Crystal; Case; Functional; Remark; Result
Mo deposition on a Mo(110) substrate by thermal ALD with sequential exposures to Mo(η6-ethylbenzene)2 and O₂; doses: 10 Pa for 2 s then 100 Pa for 10 s, with 5 s purges, PhEt: ethylbenzene; a mean-field microkinetic model on optB88-vdW//rev-vdW-DF2 (worse than guessing on published processes); "this model missed its lab check; the model has no sink for the precursor's carbon, so any that stays limits growth; saturation is unsure, as dense layers rebuild the surface; no growth of Mo, with solid MoO2 favoured; that may be false, as this functional puts deposition too far uphill; the lack of growth may be false, as a ligand can't leave in the model"; "net per-cycle Mo growth at 200 °C 0.00 atoms/nm²; net per-cycle Mo growth at 300 °C 0.00 atoms/nm²"
thermally activated (plasma-free) ALD of MoSi₂ on tetragonal MoSi₂(112) with Si termination, half-cycles in the order MoO₂Br₂, Si₂H₆; doses: 10 Pa for 2 s then 100 Pa for 10 s, with 5 s purges; a mean-field microkinetic model on RPBE//rev-vdW-DF2 (worse than guessing on published processes); "this model missed its lab check; some by-products' volatility is assumed; saturation is unsure, as dense layers rebuild the surface; no growth of MoSi2, with solid SiO2 favoured; that may be false, as this functional puts deposition too far uphill; not yet steady"; "net per-cycle Mo growth at 100 °C 0.011 atoms/nm²; net per-cycle Si growth at 100 °C -0.0068 atoms/nm²; net per-cycle Mo growth at 200 °C 0.00 atoms/nm²; net per-cycle Si growth at 200 °C 0.00 atoms/nm²; net per-cycle Mo growth at 300 °C 0.00 atoms/nm²; net per-cycle Si growth at 300 °C 0.025 atoms/nm²"
Mo(C₆H₆)₂/SiH₃N(CH₃)₂ thermal ALD of Mo₃Si (Mo(C₆H₆)₂ dosed first) on Si-terminated Mo₃Si(110); doses: 10 Pa for 2 s then 100 Pa for 10 s, with 5 s purges; a mean-field microkinetic model on rev-vdW-DF2 (worse than guessing on published processes); "this model missed its lab check; the model has no sink for the precursor's carbon, so any that stays limits growth; no growth of Mo3Si, with solid Si3N4 favoured; that may be false, as this functional puts deposition too far uphill"; "net per-cycle Mo growth at 100 °C 0.00 atoms/nm²; net per-cycle Si growth at 100 °C 0.00 atoms/nm²"